{"compound": "(CH₃)₃CNH on (110)-oriented tetragonal MoSi₂ with a mixed Mo/Si terminating layer", "method": "rev-vdW-DF2", "remark": "this method missed its lab check", "reaction energy to form it from the gases CH₄, NH₃ and H₂ [eV]": 1.62}
{"compound": "4H-SiC", "space_group": "P63mc", "system": "Mg on Si's site next to a vacancy of Si, 4H polytype, charge +1, spin 3/2, on the quasi-cubic site of Si and the quasi-cubic site of Si, about C1 symmetry, nucleus: C with 4 Si at 1.88 to 1.90 Å, 2.94 Å from the atom with the most spin", "method": "HSE06 hybrid DFT", "remark": "a state with opposed spins is lower; the ground state is unsure", "isotropic ¹³C hyperfine coupling constant [MHz]": 9.71, "anisotropic ¹³C HFC A_aniso (A∥ = A_iso + 2A_aniso) [MHz]": 2.94, "site spin magnetisation (Voronoi-cell integration) [electrons]": 0.094, "s-orbital spin population in the atom's PAW sphere [electrons]": 0.006, "site-projected net spin of p character (PAW sphere) [electrons]": 0.053}
{"compound": "α-cristobalite SiO2(101) with 4.9 single silanols per nm²", "system": "C atom (in C2H6GaO; bonded to 2 H, C and Ga) of the adsorbed product of the step O-GaEt2* + H2O → O-GaEt(OH)* + C2H6 (earlier: GaEt3 binds at O-H and loses Et as C2H6), coverage 0.61 per nm²", "method": "r2SCAN ΔSCF on r2SCAN+rVV10 geometries", "remark": "not checked against measurements; the product may have lower forms", "core-level C 1s binding-energy shift (relative to C bonded to 2 H, C and Ga in gaseous GaEt3) [eV]": 0.50, "initial-state part of the C 1s shift (relative to C bonded to 2 H, C and Ga in gaseous GaEt3) [eV]": 0.99, "final-state (screening) part of the C 1s shift (relative to C bonded to 2 H, C and Ga in gaseous GaEt3) [eV]": -0.49}
{"compound": "hydrogenated a-SiCN containing 39 atom % H (Si₃₆N₂₂C₂₈H₅₄ supercell)", "system": "reaction Si-H + HF → Si-F + H2 of one molecule with one Si-H bond, one site selected for low TS energy, d(Si–H) = 1.5 Å, attacked Si with 1 H, 2 N and 1 C neighbors, leaving H with 1 Si", "method": "r2SCAN+rVV10", "remark": "barely checked against measurements; the glass is a bond-switching model; probably about 0.2 eV too low, to judge by coupled cluster on molecules; the highest of 2 saddles", "energy of the activated complex relative to the free gas and the bare glass [eV]": 0.61, "activation energy relative to the molecule's lowest-energy state next to the bond [eV]": 1.03}
{"compound": "bare amorphous InGaZnO4", "system": "surface Zn atom (bonded to 3 O, and to C of the adsorbate; 0.9 Å below the adsorbate-free surface's top heavy atom) beside intact adsorbed GaEt3, coverage 0.86 per nm²", "method": "PBEsol ΔSCF on r2SCAN+rVV10 geometries", "remark": "its lab check passed, but had no case like this; one small patch, and a learned potential made the glass; partly dissociated, with a bond stretched by over 18%; its calibration, in a metal, may not carry over; at best metastable, as a reacted form is lower", "Zn 2p3/2 XPS binding energy referred to the vacuum level of the surface before adsorption and calibrated to a single measured peak [eV]": 1027.51}
{"compound": "tetragonal (P42/nmc) HfO2 with uncompensated vacancies on 1.56% of the O sites", "system": "clamped to the polar phase's (001) plane at -2% biaxial strain, in its own lowest orientation, Hf32O63 cell", "method": "r2SCAN+rVV10", "Hf effective coordination number": 6.5, "mean bond length around Hf [angstrom]": 2.131, "O effective coordination number": 3.3, "mean bond length around O [angstrom]": 2.131}
{"compound": "the reaction CCCC* → CCC* + C* on Al/Rh-terminated RhAl(110)", "method": "r2SCAN+rVV10//rev-vdW-DF2", "remark": "not checked against measurements", "reaction energy with each species adsorbed separately [eV]": 1.48}
{"compound": "wurtzite AlN with Gd on 8.33% of the cation sites", "system": "(0001) film at +1% biaxial strain, one quasi-random Al44Gd4N48 cell, lowest unconstrained path found for polarization reversal in 48 formula units", "method": "DFT (PBEsol)", "remark": "not checked against measurements", "polarization reversal barrier [meV per formula unit]": 67.2}